First-principles data

ZrNb$_{2}$MoN$_{4}$ (P2/m), with the lattice vectors of TiNb$_{2}$MoN$_{4}$
functional: GGA-PBEsol
D(E) averaged from about 0.2 eV below to about 0.2 eV above E$_{F}$: 0.271 states/eV per atom

Nb$_{2}$S$_{3}$Se, sheet
functional: GGA-PBEsol
D(E) averaged from about 0.2 eV below to about 0.2 eV above E$_{F}$: 0.828 states/eV per atom